Calculated properties

Crystal	Space group	System	Method	Remark	Result
clean (110) surface of molybdenum	-	surface Mo atom (bonded to 10 Mo, and to Cl and Si of the adsorbate; 0.2 Å above the adsorbate-free surface's top heavy atom; one of 2 alike) beside reacted SiCl4 (split into ClSi (on Mo) and 3 × Cl (on Mo)), surface coverage 0.89 nm⁻²	RPBE ΔSCF on r2SCAN+rVV10 geometries	its lab check passed, but had no case like this; other products may be lower	core-level Mo 3d5/2 binding energy (from the Fermi level, calibrated to one measured line) 227.79 eV; core-level Mo 3d5/2 binding-energy shift (relative to the substrate's own line) -0.10 eV
Ge_Se in a puckered GeSe single layer without substrate	-	-	r2SCAN+rVV10	-	most stable charge with Fermi level in mid gap 0.00 e
RuCp2 adsorbed on aminated monoclinic HfO2(001), with 3.8 bridging NH2 and 3.8 bridging OH per nm²	-	non-dissociative adsorption, θ = 0.95 nm⁻²	r2SCAN+rVV10	the surface is metastable, as it has a lower form	deformation energy of the surface 0.02 eV; deformation energy of the adsorbate 0.01 eV; interaction energy of the deformed adsorbate and surface -0.72 eV; nonlocal dispersion term of the adsorption energy -0.51 eV
gas-phase reaction Zr(SiMe3)4 → Zr(SiMe3)3 + SiMe3	-	-	a collision-limit estimate on r2SCAN-D4//PBE0-D3(BJ)	not checked against measurements	log10 of an upper bound on the high-pressure rate constant in s⁻¹ (200 °C) -4.6; log10 of an upper bound on the high-pressure rate constant in s⁻¹ (300 °C) -0.3; log10 of an upper bound on the high-pressure rate constant in s⁻¹ (400 °C) 2.8
orthorhombic Ba<sub>3</sub>Al<sub>2</sub>Sn<sub>2</sub>	Immm, orthorhombic	relaxed using the r2SCAN functional, a the shortest axis and c the longest	r2SCAN + Boltzmann transport with a constant mean free path	not checked against measurements	transverse orbital magnetoresistance Δρ/ρ (averaged over three axes, with field times mean free path at 100 T nm) 0.94 %; transverse orbital magnetoresistance Δρ/ρ (averaged over three axes, with field times mean free path at 1000 T nm) 44 %; longitudinal orbital magnetoresistance Δρ/ρ (averaged over three axes, with field times mean free path at 100 T nm) 0.23 %; longitudinal orbital magnetoresistance Δρ/ρ (averaged over three axes, with field times mean free path at 1000 T nm) 6.5 %
p(2×2) asymmetric-dimer structure of clean Si<sub>0.5</sub>Ge<sub>0.5</sub>(100)	-	reaction PH2(tBu) → PH(tBu)* + H* (PH2(tBu) = (tert-butyl)phosphine), slab cell with a surface area of 1.22 nm²	r2SCAN+rVV10	this method missed its lab check on barriers; a lower path may exist; one random arrangement of the alloy	activation barrier (from the adsorbed state) 0.87 eV; transition-state energy (relative to the separated reactants) -0.92 eV
Si(100)-(2×1):H with one H per dimer atom	-	reaction Si-H* + Ge2H6 → Si-GeH2(GeH3)* + H2, slab cell with a surface area of 1.18 nm²	r2SCAN+rVV10	this method missed its lab check on barriers	activation barrier (from the adsorbed state) 2.33 eV; transition-state energy (relative to the separated reactants) 1.98 eV
amorphous In-Zn oxide (In:Zn = 1:1)	-	O atom (bonded to 2 In and 2 Zn; 2.75 Å from the defect) at interstitial H (charge -1; as H on metal; nearest metals In at 1.8 Å, Zn at 2.3 Å, Zn at 2.6 Å, Zn at 2.7 Å and In at 3.2 Å)	LAK on r2SCAN geometries	such values missed their lab check; a learned potential made the glass; usually not the lowest form at this charge	quadrupole coupling C_Q of ¹⁷O -1.48 MHz
superlattice of alternating (110) layers of rock-salt MgO and BeO	-	2 and 2 cation planes in turn, stress-free, space group P1, pseudocubic axes a ≤ b, single domain at 0 K and fixed strain	DFT (PBEsol)	not checked against measurements; the rock-salt cell is probably only metastable; r2SCAN+rVV10 misses the rise in permittivity seen in real (Be,Mg)O films	lowest principal static permittivity 7.73; middle principal static permittivity 9.14; highest principal static permittivity 11.3
gaseous CHCl	-	name: chloromethylene	ωB97M-V//ωB97X-D3(BJ)	not checked against measurements; a ground state's spin is unsure	vertical electron affinity 0.87 eV
monoclinic ZrO<sub>2</sub>	P2<sub>1</sub>/c, monoclinic	Zr self-interstitial, ground-state structure at each charge state q	DD-r2SCAN	a doubtful state; not checked against measurements	transition level above valence band (+4/+3) 3.27 eV; pressure coefficient of the transition level's height above the valence band (+4/+3) -8 meV/GPa; pressure coefficient of the transition level's depth below the conduction band (+4/+3) 10 meV/GPa
gas-phase dissociative electron attachment e⁻ + SiEtCl3 → SiEtCl2⁻ + Cl	-	-	CCSD(T)//ωB97X-D3(BJ)	not checked against measurements	thermochemical threshold energy at 0 K 2.58 eV
β-Ga<sub>2</sub>O<sub>3</sub>	C2/m, monoclinic	oxygen divacancy, first O site 3-coordinate by Ga, mean 1.91 Å, second O site 4-coordinate by Ga, mean 2.01 Å, spin-only moments 1 μB (charge +3) and 0 μB (charge +2), charge +2 in a higher-lying local minimum	r2SCAN + one-dimensional multiphonon theory with HSE06 coupling	one charge is never the lowest (negative U); the pair isn't bound at some charges; the host also self-traps holes; the repulsion is overstated; such values missed their lab check badly, and real capture can be far faster	direct multiphonon capture cross-section at 300 K (hole capture at charge +2) 2.1e-24 cm²
monoclinic (P21/c) HfO2 with Ce on 12.5% of the cation sites	-	clamped to the polar phase's (111) plane at +2% biaxial strain, in its own lowest orientation, one quasi-random Hf28Ce4O64 cell	r2SCAN+rVV10	-	volume per cation site 34.21 Å³; mean in-plane stress (positive if tensile) -1.7 GPa
an extra In atom in fluorosilicate glass (SiOF) with 7% F	-	charge 0, mean over cells' lowest sites	r2SCAN+rVV10 on r2SCAN geometries	not checked against measurements; the glass is a bond-switching model	solution energy (against bulk In) 2.08 eV; solution energy (against a free In atom) -0.56 eV
(110) surface of tungsten, initially bare, with 1.2 oxygen atoms added per square nanometer	-	recoil ejection of O from the surface, PKA: outermost O with 3 O–W bonds to the surface, direction: outward normal, cell: 0.85 nm², temperature: 0 K	r2SCAN+rVV10 on r2SCAN geometries	the same calculation in r2SCAN missed its lab check on differences between elements' cohesive energies	frozen-atom removal energy (to take neutral O far away with every atom frozen) 7.44 eV
Au_4 adsorbed on pristine β-Mo<sub>2</sub>N(001)	-	lowest-energy geometry found, no chemical reaction with the support	DFT (PBEsol)	the same calculation in r2SCAN+rVV10 missed its lab check	binding energy per atom against isolated adatoms (positive if bound) -0.10 eV; energy to detach one atom as an isolated adatom 0.21 eV; energy per atom relative to the bulk metal -0.14 eV; binding energy per atom against free atoms (positive if bound) 3.88 eV; energy to split into adsorbed clusters of 2 and 2 atoms 3.21 eV
α-cristobalite SiO2(101) with 4.9 single silanols per nm²	-	C atom (in C4H11O2Si; bonded to 2 H and 2 C) of the adsorbed product of the step O-Si(nPr)(OMe)2* + H2O → O-Si(nPr)(OH)(OMe)* + MeOH (earlier: Si(nPr)(OMe)3 binds at O-H and loses OMe as MeOH), coverage 0.61 per nm²	PBEsol ΔSCF on r2SCAN+rVV10 geometries	not checked against measurements; the product may have lower forms	core-level C 1s binding-energy shift (relative to C bonded to 2 H and 2 C in gaseous Si(nPr)(OMe)3) -0.23 eV
amorphous Ga-Zn oxide (Ga:Zn = 1:5)	-	Zn atom (bonded to 5 O at 2.03 to 2.09 Å), defect-free, quenched sample 2	r2SCAN with semicore states	such values missed their lab check; a learned potential made the glass; the sign means little, as η is near 1	quadrupole coupling C_Q of ⁶⁷Zn -11.2 MHz
gaseous WCl6	-	name: tungsten hexachloride	B2GP-PLYP-D3(BJ)//ωB97X-D3(BJ)	not checked against measurements	vertical ionization energy 11.09 eV; adiabatic ionization energy 10.13 eV; vertical electron affinity 3.72 eV; adiabatic electron affinity 3.96 eV; anion vertical detachment energy 4.01 eV
the reaction (CH3)2NNH2* + O* → CH3N(CH2)NH2* + OH* on Ru(0001)	-	-	optB88-vdW//rev-vdW-DF2	not checked against measurements	reaction energy (each species adsorbed separately) 0.31 eV
hexagonal TaB<sub>2</sub>	P6/mmm, hexagonal	V_B–H complex, 3 Ta and 4 B around the H atom, energy to form the vacancy counted, H<sub>2</sub> gas as the H source, removed B placed in a pure B reservoir	r2SCAN meta-GGA	not checked against measurements; the real crystal is probably full of vacancies, unlike this ideal one	solution energy (without zero-point energy) 0.47 eV; solution energy (with zero-point energy) 0.55 eV
oxygen vacancy in low-density amorphous InGaZnO<sub>4</sub> (5.24 g/cm³)	-	1 In, 1 Ga and 1 Zn in the first coordination shell of the O site, averaged over 7 sites	HSE06 hybrid DFT	a learned potential made the glass; not checked against measurements	lowest single-hop barrier (charge +2, the vacancy moves) 0.64 eV
gaseous CrBr3	-	name: chromium tribromide	ωB97M-V//ωB97X-D3(BJ)	spin-contaminated	Br 4p share of the orbital emptied by vertical ionization 60 %; Cr 3d share of the orbital emptied by vertical ionization 38 %; root-mean-square radius of the orbital emptied by vertical ionization 1.8 Å
amorphous sp²-bonded BN	-	one Ne atom, at one cell's bottleneck, in a ring of 6 B and 6 N atoms, centred 1.88 Å from the nearest atom of the undisturbed glass, closest contact Ne to B 2.17 Å	r2SCAN on r2SCAN+rVV10 geometries	not checked against measurements; the glass is a bond-switching model; counted from a lower form of the glass	barrier to diffusion (highest point of the easiest path through the glass, relative to the lowest site) 3.15 eV
polar orthorhombic (Pca21) Hf0.5Zr0.5O2 with Nb on 12.5% of the cation sites and N on 6.25% of the anion sites	-	stress-free, one quasi-random Hf14Zr14Nb4O60N4 cell	r2SCAN+rVV10	-	density 8.058 g/cm³; effective polar phonon frequency 308 cm-1
Cl-doped Σ7 (321)[-111] symmetric tilt grain boundary in fcc Rh	-	substituted for Rh where the boundary is most open, one solute atom per 0.81 nm² of grain boundary	r2SCAN meta-GGA	this method missed its lab check	segregation energy from a substitutional site in bulk Rh (negative if bound) -1.62 eV
non-crystalline In–Ga–Zn oxide with [In]:[Ga]:[Zn] = 2:2:1	-	O atom (bonded to 1 In, 1 Ga and 1 Zn at 1.88 to 2.04 Å), defect-free, melt-quenched sample 6	LAK on r2SCAN geometries	such values missed their lab check; a learned potential made the glass	quadrupole coupling C_Q of ¹⁷O 4.91 MHz
oxygen atom in an interstitial hole at the Σ5 (210)[001] symmetric tilt coincidence-site-lattice boundary in CsCl-structure RuAl	-	solute concentration at the boundary of 1 atom/1.19 nm²	RPBE	not checked against measurements	Rice-Wang change in the work of separation per solute atom (negative if embrittling) (solute left where the cleavage finds it) -1.56 eV
amorphous-phase Si<sub>3</sub>N<sub>4</sub>	-	reaction Si-N + H2S → Si-SH + H-N of one molecule with one Si-N bond, for one 1.78 Å Si–N bond chosen for its low-energy transition state, attacked Si coordinated by 4 N, leaving N by 3 Si, Si–N–Si angles 108° and 112° to that bond	r2SCAN+rVV10	a learned potential made the glass; other bonds change too; the molecule splits at another bond first; the attacked bond doesn't fully break	zero-point correction to the reaction energy (from the free gas and the empty glass) 0.21 eV
Si site occupied by La in a stack of amorphous SiO<sub>2</sub> between two Mo(110) contacts with an extra 1.8 O per nm²	-	in a-SiO<sub>2</sub>, 3.9 Å from the outermost atomic plane of the electrode at interface 1, coordinated by 4 O, 8.9×10¹³ cm⁻²	LAK	one site in one model; the defect moves or rebonds away from this site; includes a wider rearrangement of the stack; not checked against measurements	formation energy at the electrode's Fermi level (against double hcp La and Si) -4.76 eV
monoclinic (P21/c) ZrO2 with Ce on 6.25% of the cation sites	-	clamped to the polar phase's (111) plane at +3% biaxial strain, in its own lowest orientation, one quasi-random Zr30Ce2O64 cell	DFT-LDA	not checked against measurements	mean static permittivity (at fixed strain) 22.1; static permittivity normal to the film (at fixed strain, with its long axis at about 55° to the film's normal, its twofold axis at about 55° to the film's normal and the normal within its obtuse angle) 22.2; mean optical permittivity 5.60; lowest principal static permittivity (at fixed strain) 18.5; middle principal static permittivity (at fixed strain) 23.0; highest principal static permittivity (at fixed strain) 24.7